Calculated properties

[r²SCAN-D4//PBE0-D3(BJ)] gas-phase reaction Fe(triaz)2 → Fe(triaz) + triaz, triaz: 1,3-diisopropyltriazenido (remark: not checked against measurements; a ground state's spin is unsure): enthalpy of bond dissociation at 298 K = 382.9 kJ mol⁻¹
[rev-vdW-DF2] 2L ZrSe2 (antiparallel, AbC CbA), biaxial strain ε = -2%, site order: bottom to top, uppercase = anion (remark: not checked against measurements; rough, as the gap is nearly or fully closed; sensitive to the choice of valence shells): relative energy ΔE (reference: AbC AcB stacking) = 69.04 meV per unit cell, interlayer gap Δz between the interfacial atomic planes = 3.544 angstrom
[transition-state theory on r²SCAN+rVV10] a-SiO2 slab with 4.1 surface OH per nm², reaction O-H* + Hf(NMe2)4 → O-Hf(NMe2)3* + HNMe2 (Hf(NMe2)4 = tetrakis(dimethylamido)hafnium) at a full inhibitor layer of tris(dimethylamino)(methyl)silane (bound by SiMe(NMe2)3 + H* → SiC5H15N2* + C2H7N; 1.4 per nm²), less one molecule per cell,, 1.45 nm² supercell, gas pressure 10 Pa (remark: not checked against measurements; an upper limit; one patch of a glass that a learned potential made; the slab has a lower form; with estimated vibrations): log10 of the reactive sticking coefficient at 250 °C = 0.0
[transition-state theory on rev-vdW-DF2//r²SCAN+rVV10] bare Pt(111), reaction Mo(PhEt)2 → Mo(PhEt)* + PhEt* (Mo(PhEt)2 = bis(ethylbenzene)molybdenum), 1.07 nm² cell, gas at 10 Pa (remark: this method missed its lab check on sticking probabilities; a by-product's leaving isn't counted; a structure isn't fully relaxed; crowded by its periodic images; from a constrained structure, not a true saddle; its electronic state is in doubt; the adsorbed molecule has a nearly broken bond; with estimated vibrations): common logarithm of the net per-site reaction rate in s⁻¹ at 150 °C, competition from other reactions ignored = 4.2, common logarithm of the net per-site reaction rate in s⁻¹ at 250 °C, competition from other reactions ignored = 4.1, common logarithm of the net per-site reaction rate in s⁻¹ at 350 °C, competition from other reactions ignored = 4.1, common logarithm of the net per-site reaction rate in s⁻¹ at 450 °C, competition from other reactions ignored = 4.0
[HSE06] missing O atom near the interface of amorphous Al2O3 with amorphous InGaZn4O7, 5.1 Å into the amorphous Al2O3 from interface 2, total charge +2, reaction: H in the O vacancy + H on a nearby anion → the vacancy + H2 (remark: one path at one site in one model; may include a change elsewhere in the stack; not checked against measurements): activation energy of the forward reaction = 1.32 eV, barrier height for the reverse reaction = 1.12 eV, reaction energy (negative = exothermic) = 0.21 eV
[a mean-field microkinetic model on rev-vdW-DF2 (worse than guessing on published processes)] three-pulse thermal ALD process for MoSi2 with MoCl4 first, SiCl4 second and H2 third on Si-terminated tetragonal MoSi2(112), doses: 10 Pa for 2 s then 100 Pa for 10 s then 100 Pa for 10 s, with 5 s purges (remark: this model missed its lab check; some by-products' volatility is assumed; no growth of MoSi2; that may be false, as this functional puts deposition too far uphill; not yet steady): net growth per cycle (GPC) of Mo at 200 °C = 0.00 atoms/nm², net growth per cycle (GPC) of Si at 200 °C = 0.00 atoms/nm², net growth per cycle (GPC) of Mo at 300 °C = 0.097 atoms/nm², net growth per cycle (GPC) of Si at 300 °C = -0.0091 atoms/nm²
[rev-vdW-DF2] reaction Ir(Cp)* + O* → Ir* + cyclo[CH(O)CHCHCHCH]* on Ir(211) (remark: this method missed its lab check; the saddle is only one stage's, and another may be higher; a much lower path may exist; DFT didn't follow the whole path): transition-state energy relative to the separately adsorbed reactants = 2.26 eV
[optB88-vdW//rev-vdW-DF2] AlH(CH3)2 adsorbed on (111)-oriented, Al/Sc-terminated Al3Sc after predeposition of 16.4 Al atoms per nm², slab area 1.16 × 10⁻¹⁴ cm² per cell (remark: the same calculation in rev-vdW-DF2 missed its lab check on clean surfaces; the surface itself rearranges; the layer rearranges into a lower form than its reference; an adsorbed state may be short-lived): adsorption energy E_ads (negative = bound) = -1.63 eV, adsorption energy difference from the bare surface (positive if weaker) = -0.04 eV
[ωB97M-V/SMD//B3LYP-D4] aqueous cleavage of the Si-O bond of Si(OPO(OH)2)(OSiH3)2-OSiH3 (a cluster model of SiO2) by HF, associative pathway, 3 additional explicit waters, etchant concentration 1 mol/L (remark: this method missed its lab check; the change with temperature is unreliable): Gibbs free energy barrier at 80 °C (largest rise from the reactants or any preceding minimum) = 43.6 kJ mol⁻¹, log₁₀(k_TST/s⁻¹) per bond (80 °C, [etchant] = 1 M) = 6.4
[r²SCAN on r²SCAN+rVV10 geometries] Si4O5N2 (amorphous), one Kr atom, most favorable site in one cell, center to nearest glass atom 2.86 Å before insertion, shortest contact after insertion 2.96 Å for Kr–O (remark: not checked against measurements; a learned potential made the glass): E(host + dissolved gas) − E(host) − E(free gas) = 0.35 eV
[r²SCAN+rVV10] bare (0001)-oriented cobalt surface, Si atom (in SiH3; bonded to 3 H, and to 3 Co of the surface) of reacted SiH4 (split into SiH3 (on Co) and H (on Co)), adsorbed at an areal density of 1.19/nm² (remark: other products may be lower): Si-H bond length (min) = 1.48 angstrom, maximum Si–H bond length = 1.69 angstrom, adsorbate–substrate bond distance d(Si–Co) = 2.25 angstrom, vertical offset Δz from the highest non-H atom of the pre-adsorption surface = 1.8 angstrom
[r²SCAN-D4//ωB97X-D3(BJ)] cleavage of the InHCl–Cl bond in gas-phase InHCl2 (remark: not checked against measurements): dissociation energy at 0 K = 3.86 eV
[PBEsol on rescaled r²SCAN geometries (VASP)] GaP (F-43m, no. 216), Y on Ga's site at the antiphase boundary on (110), after lateral translation from the ideal structure, q = 0, ΔE = E(defect at fault) − E(defect in bulk) (remark: not checked against measurements; the reference site may not be converged): site energy at 0.9 Å from the fault center with 3 P and 1 Ga neighbors = 0.468 eV, relative energy of the site adjacent to 4 phosphorus atoms at a distance of 2.9 Å from the middle of the fault = -0.269 eV
[r²SCAN+rVV10 with HSE06 band edges] 2H-WSe2, substitutional Mg on the W site (MgW), best-case growth conditions for incorporation, μ_Mg = -2.88 eV and μ_W = -1.7 eV with the elemental standard states as zero (remark: not checked against measurements): formation energy (charge 0, Fermi level at VBM) = 3.56 eV, formation energy (charge -1, Fermi level at VBM) = 3.94 eV, formation energy (charge -2, Fermi level at VBM) = 5.01 eV, formation energy (charge -3, Fermi level at VBM) = 6.53 eV, defect formation energy E^f for a mid-gap Fermi level = 3.19 eV
[ωB97M-V/SMD//B3LYP-D4] TS3 of the aqueous Si(NHSiH3)2(OH)-NHSiH3 + H3PO4 reaction (Si–N cleavage, cluster model of SiN_x), 3 further explicit waters, etchant at 1 mol/L, associative path; at this point: Si-N breaks: Si–N(leaving group) Wiberg bond index = 0.15, IAO-derived charge of the silicon center = 1.82 e, IAO charge on the leaving N = -0.99 e
[r²SCAN+rVV10] chlorine-terminated Si(001)-2×1 surface with one germanium atom just beneath the reaction site, reaction GeH4(g) + Cl* → H* + GeH3Cl(g) (exchange with a surface group; the two bonds swap partners) at a surface Si atom, slab model with a 2.36 nm² lateral cell: ZPE correction to the activation barrier, relative to the adsorbed state = 0.00 eV, ΔE_ZPE of the TS with respect to the separated reactants = 0.02 eV, ΔZPE_ads before reaction = 0.02 eV, zero-point correction to ΔE_rxn, from the separated reactants to the separated products = 0.03 eV
[ωB97M-V without VV10//ωB97X-D3(BJ)] gaseous Zn(OMe), name: methoxozinc (remark: not checked against measurements): mean static electronic polarisability = 8.05 Å³
[PBEsol on HSE06 geometries] InGaZnO4 (P2/m), Zn on Ga's site, Ga and Zn ordered in rows, charge +1, spin 1, about Cs symmetry, nucleus: In with 6 O at 2.16 to 2.23 Å, 4.68 Å from the atom with the most spin (remark: the isotropic part lacks core polarization): indium-115 isotropic HFC constant = -16.2 MHz, axial hyperfine parameter b for indium-115 (with A∥ = a + 2b) = 0.29 MHz
[LAK on r²SCAN geometries] amorphous In-Zn mixed oxide with a molar In-to-Zn ratio of 1:3, Zn atom (neighbours O at 1.97, 1.98 and 2.03 Å; H at 1.68 Å; nearest metal Zn at 2.91 Å; 1.68 Å from the defect) at an O vacancy holding one H (charge +1; as H on metal; the missing O was bonded to 1 In and 3 Zn; nearest metals Zn at 2.0 Å, Zn at 2.0 Å, In at 2.4 Å, Zn at 2.4 Å and Zn at 3.2 Å) (remark: such values missed their lab check; a learned potential made the glass): ⁶⁷Zn quadrupolar coupling constant C_Q = 12.4 MHz, quadrupolar asymmetry = 0.33
[r²SCAN] tantalum at the coincidence-lattice interface between Mo(110) and the Si-terminated (111) face of cubic 3C-SiC, site of lowest segregation energy, one solute atom per 0.84 nm², near-coincidence match of 6:5 surface cells, in-plane rotation 19.5°, misfit accommodated by straining SiC 2.3% and 0.2% (remark: an idealized interface, with no sites tried inside the SiC): distance between the tantalum solute and its closest carbon neighbor = 2.53 angstrom, distance between the tantalum solute and its closest silicon neighbor = 2.61 angstrom, distance between the tantalum solute and its closest molybdenum neighbor = 2.66 angstrom, Bader charge on the Ta solute atom = 0.81 e, Hirshfeld spin moment of the Ta solute = 0.00 μ_B, atomic volume of the Ta solute (Voronoi) = 17.1 Å³
[ωB97M-V/SMD//B3LYP-D4] Ge-Sn oxidation reaction of GeH3-SnH3 (a molecular model of GeSn) with aqueous peroxyacetic acid, oxidation by a one-step mechanism, 1 mol dm⁻³ etchant, 3 explicit water molecules added (remark: this method missed its lab check): Gibbs free energy of the reactant complex relative to the separated reactants at 25 °C = 22.6 kJ mol⁻¹, Gibbs energy ΔG of the post-reactive complex relative to the reactants at infinite separation (25 °C) = -347.3 kJ mol⁻¹
[PBE0-D3(BJ)//ωB97X-D3(BJ)] the gas-phase dissociative electron attachment e⁻ + TiMeCl2 → TiCl2 + CH3⁻ (remark: not checked against measurements): thermochemical threshold at 0 K = 2.55 eV
[r²SCAN+rVV10] bare Cu(111), reaction SiMe3* → SiMe2* + Me* (further dissociation; following SiMe3(NMe2) → SiMe3* + NMe2*; the grafted Si is bonded to three Cu of the surface), 0.88 nm² cell (remark: not checked against measurements): energy barrier = 1.09 eV, activation energy for the back reaction = 0.36 eV
[rev-vdW-DF2] AlHI2(ads) → AlHI(ads) + I(ads) on the Mo(110) surface (remark: this method missed its lab check; a bond is so stretched that an adsorbate may be little more than its pieces): activation energy from the adsorbed reactant = 0.17 eV
[r²SCAN] AlN (P6_3mc, no. 186), ordered alloy with Ge on 1 of 8 Al sites, wurtzite phase, neutral Al7GeN8 cell with P3m1 symmetry, sheared on the (10-10) plane in the [-12-10] direction, all other stresses relaxed to zero (remark: run without spin, though a magnetic state lies lower at the highest stress): ΔV/V_0 at shear strain γ = 17.5% = -1.5 %, ΔV/V_0 at shear strain γ = 21% = -2.1 %, ΔV/V_0 at shear strain γ = 24.5% = -3.0 %, ΔV/V_0 at shear strain γ = 28% = -4.1 %
[PBEsol] LiAl (Fd-3m), Al on Li's site paired with one Li vacancy (remark: the same calculation in r2SCAN missed its lab check on diffusion in compounds): activation barrier for hopping = 0.18 eV
[HSE06 on r²SCAN geometries] a-In–Ga–Zn–O with cation ratio In:Ga:Zn = 2:2:1, H atom (of a hydroxyl; nearest O at 0.991 and 1.67 Å; its O has In at 2.08 Å (which has 5 O), In at 2.13 Å (6 O)) at interstitial H (charge -1; as a hydroxyl; nearest metals Ga at 2.4 Å, In at 2.6 Å, In at 2.6 Å, In at 2.6 Å and In at 2.9 Å) (remark: such values missed their lab check, which had only other elements; a learned potential made the glass; it may ionize in a larger cell; metals trap two of the electrons, and in HSE06 such forms are almost never as stable as charge +1): quadrupolar coupling C_Q(²H) = 0.208 MHz, quadrupolar asymmetry = 0.06
[scalar-relativistic MP2] neutral Sn atom interacting with a neutral Re atom in vacuum, lowest-lying state found, classical elastic scattering, repulsive part of the interaction, vs. relative kinetic energy (remark: not checked against measurements): momentum-transfer cross section at 100 eV = 5.63 Å²
[r²SCAN] charge-compensated Al/Gd co-doped polar orthorhombic ZrO2 (Pca2_1) with Al on 3.12% and Gd on 3.12% of cation sites and vacancies on 1.56% of O sites, stress-free, one Zr30AlGdO63 SQS, homogeneous ferroelectric reversal along the tetragonal-mediated path (remark: the same calculation in r2SCAN+rVV10 missed its lab check; real films switch at far lower fields): theoretical intrinsic coercivity from the steepest slope of the polarization-reversal path, forward = 8.8 MV/cm, E_c,int from the path's maximum slope, backward direction = 7.4 MV/cm
[r²SCAN+rVV10] H-covered 4H-SiC(0001), neutral Sn atom on Si's site, 0.98 nm² cell: Bader charge of the Sn atom (in the top atomic layer) = 1.55 e, Bader charge of the Sn atom (in the third atomic layer) = 1.61 e, Bader charge of the Sn atom (in the fifth atomic layer) = 1.60 e
[r²SCAN+rVV10] wurtzite-type Al0.75Sc0.25N with boron substituted on 8.33% of the cation sites, (0001) film, +1% epitaxial strain, one Al32Sc12B4N48 SQS supercell: average volume per cation = 22.27 Å³, c/a ratio = 1.515, mean wurtzite u value = 0.3899, mean biaxial stress (tension positive) = 3.1 GPa
[optB88-vdW//rev-vdW-DF2] CCCCC adsorbed on Si-terminated PtSi(011) (axes b < a < c) (remark: the same calculation in rev-vdW-DF2 missed its lab check): ΔE_form (ref. CH4(g) and H2(g)) = 10.11 eV